Computed values

amorphous SiO2 film surface with an areal OH density of 4.1/nm², reaction O-H* + Al(iBu)3 → O-Al(iBu)2* + isobutane (Al(iBu)3 = triisobutylaluminium) at a full inhibitor layer of (dimethylamino)trimethylsilane (bound by SiMe3(NMe2) + H* → SiC3H9* + C2H7N; 2.8 per nm²), less one molecule per cell,, supercell area of 1.45 nm² by ωB97M-V//r2SCAN+rVV10 (remark: not checked against measurements; one patch of a glass that a learned potential made; the slab has a lower form) → transition-state energy (relative to the separated reactants) -0.46 eV, activation barrier (from the adsorbed state) 0.77 eV, shift of the transition-state energy by the inhibitor (inhibited less uninhibited surface, each at its best site) 0.49 eV, reaction energy (from the separated reactants to the adsorbed products) -3.03 eV, reaction energy (from the separated reactants to the separated products) -2.54 eV
clean W(110), reaction AlMe3 → AlMe2* + Me* (AlMe3 = trimethylaluminium) at a full inhibitor layer of aniline (bound by aniline → C6H6N* + ½ H2; 2.7 per nm²), less one molecule per cell,, supercell area of 1.48 nm² by rev-vdW-DF2//r2SCAN+rVV10 (remark: not checked against measurements) → transition-state energy (relative to the separated reactants) -1.66 eV, activation barrier (from the adsorbed state) 0.09 eV, reaction energy (from the separated reactants to the adsorbed products) -1.97 eV
amorphous HfO2 film surface with an areal OH density of 6.7/nm², reaction [C8H17S]* + HfCp(NMe2)3 → NMe2* + [C8H17S]Hf(C5H5)(NMe2)2 (HfCp(NMe2)3 = (cyclopentadienyl)tris(dimethylamido)hafnium) at a full inhibitor layer of 1-octanethiol (bound by OctSH + OH* → C8H17S* + H2O; 4.2 per nm²), less one molecule per cell,, supercell area of 1.19 nm² by r2SCAN+rVV10 (remark: not checked against measurements; from a constrained structure, not a true saddle; one patch of a glass that a learned potential made) → transition-state energy (relative to the separated reactants) 0.37 eV, activation barrier (from the adsorbed state) 1.27 eV
clean TiN(100), reaction MoCl5 → MoCl4* + Cl* at a full inhibitor layer of benzaldehyde (bound by benzaldehyde → benzaldehyde*; 2.2 per nm²), less one molecule per cell,, supercell area of 1.78 nm² by r2SCAN+rVV10 (remark: not checked against measurements; an unconfirmed saddle; other bonds change too; the inhibitors move aside, over an unknown barrier) → transition-state energy (relative to the separated reactants) -4.93 eV, activation barrier (from the adsorbed state) 0.76 eV, shift of the transition-state energy by the inhibitor (inhibited less uninhibited surface, each at its best site) 0.70 eV